Computed values

## TiSi$_{2}$ (Fddd, No. 70), silver atoms randomly occupying titanium lattice sites, Ti-site fraction 19%, overall site fraction 6.2/100
PBEsol results
typical distance from Ag to the nearest Ag: 4.27 Å
typical distance from Ag to the nearest Ti: 3.12 Å
typical distance from Ag to the nearest Si: 2.58 Å
typical distance from Ti to the nearest Ti: 3.19 Å
typical distance from Ti to the nearest Si: 2.52 Å
typical distance from Si to the nearest Si: 2.49 Å